Task: estimate the r2SCAN+rVV10 result for Ca2MnSe3 in Cmcm.
Answer: convex hull distance ΔE<sub>hull</sub> 108 meV per atom, crystal binding energy relative to isolated atoms 4.43 eV atom⁻¹ and crystallographic density D<sub>x</sub> 4.12 g/cm3

Task: estimate the r2SCAN+rVV10 result for CePbBr<sub>6</sub> in R-3.
Answer: convex hull distance ΔE<sub>hull</sub> 27 meV per atom, crystal binding energy relative to isolated atoms 3.51 eV atom⁻¹, crystallographic density D<sub>x</sub> 4.98 g/cm3 and formation energy per atom including spin-orbit coupling -1.432 eV atom⁻¹

Q: What does r²SCAN give for LaScCu2Ge2 in P-3m1?
A: The E<sub>f</sub> is -0.73 eV atom⁻¹.

Q: What does r²SCAN give for MgTi2O5 in C2/c?
A: The 3d orbital population per Ti atom (occupied states) is 1.9, the mean energy of the filled titanium 3d states measured from the valence band edge is -3.13 eV, the 2p orbital population per O atom (occupied states) is 5.0 and the mean energy of the filled oxygen 2p states measured from the valence band edge is -2.27 eV.

Task: estimate the r2SCAN+rVV10 shifted to the HSE06 gap result for ordered BaTe<sub>0.2</sub>Se<sub>0.8</sub> in Immm.
Answer: calculated onset–gap separation (E<sub>onset</sub> − E<sub>gap</sub>) 0.20 eV, lowest photon energy with direct absorption coefficient α<sub>dir</sub> ≥ 10 μm⁻¹ 3.16 eV, linear absorption coefficient (direct transitions, 589 nm) 0.00 per μm and ideal solar cell efficiency η (thickness L = 0.5 μm, direct absorption) 7.1 %

Task: estimate the r²SCAN result for NaN2HO6 in C2/c.
Answer: convex hull distance ΔE<sub>hull</sub> 25 meV per atom, crystal binding energy relative to isolated atoms 3.71 eV atom⁻¹ and crystallographic density D<sub>x</sub> 2.17 g/cm3

Task: estimate the r2SCAN+rVV10 result for C35H24N2O14Rh2 in P-1.
Answer: second-order elastic constant C<sub>11</sub> 59.0 GPa, second-order elastic constant C<sub>12</sub> 5.1 GPa, second-order elastic constant C<sub>13</sub> 6.7 GPa, second-order elastic constant C<sub>22</sub> 20.8 GPa, second-order elastic constant C<sub>23</sub> 6.0 GPa and second-order elastic constant C<sub>33</sub> 18.2 GPa

Task: estimate the r2SCAN shifted to the HSE06 gap result for Er2Si2O7 in P21/c.
Answer: n(589 nm) at 10° from the a axis 1.70, n(589 nm) nearly ⊥ ab 1.74 and refractive index n<sub>b</sub> at 589 nm 1.75

Task: estimate the r2SCAN+rVV10 result for Fr2AuAsCl6 in Fm-3m.
Answer: shortest As–Cl distance 2.52 Å, shortest Au–Cl distance 2.67 Å and shortest Fr–Cl distance 3.67 Å

Q: What does r²SCAN give for SnZnAc<sub>2</sub>O<sub>6</sub> in P2<sub>1</sub>/c?
A: The convex hull distance ΔE<sub>hull</sub> is 0.0 meV per atom, the crystal binding energy relative to isolated atoms is 5.65 eV atom⁻¹, the crystallographic density D<sub>x</sub> is 8.91 g/cm3 and the formation energy per atom including spin-orbit coupling is -2.766 eV atom⁻¹.

Task: estimate the r²SCAN result for FeNi6Cu in P4/mmm.
Answer: atomic volume 10.8 Å³/atom

Q: What does r²SCAN give for TiTe<sub>2</sub>O<sub>6</sub> in P2<sub>1</sub>/c?
A: The E<sub>f</sub> is -1.81 eV atom⁻¹.

Q: What does r2SCAN+rVV10 give for C<sub>2</sub>H<sub>4</sub>N<sub>8</sub>O<sub>2</sub>Rb<sub>2</sub> in P2<sub>1</sub>/c?
A: The average QTAIM atomic volume of Rb is 25.7 Å^3, the average QTAIM atomic volume of C is 6.7 Å^3, the average QTAIM atomic volume of O is 20.3 Å^3, the average QTAIM atomic volume of N is 13.7 Å^3 and the average QTAIM atomic volume of H is 1.9 Å^3.

Task: estimate the r2SCAN+rVV10 shifted to the HSE06 gap result for V<sub>2</sub>O<sub>5</sub> in C2/m.
Answer: static index of refraction (electronic only) 2.27, optical permittivity ε<sub>opt</sub> 5.17, n at 589 nm 2.38, birefringence in the long-wavelength limit 0.162, birefringence at 589 nm 0.168 and Abbe value 15
In the lab, V2O5 (Pmmn) shows a refractive index of 2.42 and an electronic permittivity of 4.

Q: What does r2SCAN+rVV10 give for InAlP2Se8 in P222?
A: The effective mass of holes in the b direction is 1.2 m₀, the hole effective mass along the c axis is 1.4 m₀ and the hole eff. mass (a direction) is 1.8 m₀.

Q: What does r2SCAN+rVV10 give for FeTaSe4 in P2/m?
A: The magnitude of the Fe spin magnetic moment with spin-orbit coupling is 3.56 μB and the net spin moment μ<sub>S</sub> from a spin-orbit calculation is 0.11 μB per formula unit.

Q: What does r²SCAN give for Sn<sub>2</sub>PtIrLa in P4/nmm?
A: The crystallographic density D<sub>x</sub> is 11.3 g/cm3.

Q: What does r²SCAN give for NiRh3Al4 in P4/mmm (remark: metallic, and in good metals electrons carry most of the heat)?
A: The Wiedemann–Franz estimate of κ<sub>e</sub> at T = 300 K is 91 W m-1 K-1, the Pugh's ductility index (B/G) is 2.06, the longitudinal sound velocity is 6.63 km s⁻¹, the shear wave velocity is 3.60 km s⁻¹, the average elastic wave velocity v<sub>m</sub> is 4.02 km s⁻¹, the Debye temperature (Θ<sub>D</sub>) is 510 K and the minimum lattice thermal conductivity κ<sub>min</sub> is 1.4 W m-1 K-1.

Q: What does r²SCAN give for Tl2YNpO6 in Fm-3m?
A: The shortest Np–O distance is 2.02 Å, the shortest Y–O distance is 2.27 Å and the shortest Tl–O distance is 3.04 Å.

Task: estimate the r2SCAN+U result for AlNiCuF<sub>6</sub> in P-31c.
Answer: mean Bader charge on copper atoms 0.88 e, mean Bader charge on nickel atoms 1.47 e, mean Bader charge on aluminum atoms 2.63 e and mean Bader charge on fluorine atoms -0.83 e

Q: What does r2SCAN+rVV10 give for Bi<sub>2</sub>Ga<sub>2</sub>Ba in I4/mmm?
A: The atomic volume is 29.2 Å³/atom.

Q: What does r²SCAN give for FeV<sub>5</sub> in Cmmm?
A: The g(E<sub>F</sub>) is 0.90 per eV per atom.

Q: What does r²SCAN give for Mg3Rh13 in Amm2?
A: The ρλ product along the least favorable axis is 18.3 ×10⁻¹⁶ Ω m² and the current spin polarisation P is 12 %.

Q: What does r²SCAN give for Mn<sub>3</sub>VNb<sub>2</sub> in P6<sub>3</sub>/mmc?
A: The slope of ln(magnetic moment) vs. ln(volume) is 2.18 and the bulk modulus B is 134 GPa.